1. initially bare α-Al2O3(0001), then modified (added HCl: 0.7 per nm²), recoil ejection of Cl from the surface, T = 0 K, cell area A = 1.37 nm², E_recoil = 6.718 eV, outward and ⊥ surface, outermost Cl bound to 1 surface Al, single trajectory: r2SCAN molecular dynamics largest force drawing Cl back toward the surface 2.68 eV/Å, upward shift of the chlorine atom where the force is largest 0.68 Å, polar ejection angle θ as the Cl clears the surface 2 degrees, parallel kinetic energy E_∥ of Cl on clearing the surface 0.00 eV, instantaneous kinetic energy of the substrate atoms as the Cl breaks clear 0.25 eV, displacement of the most displaced slab atom as the chlorine atom clears the surface 0.41 Å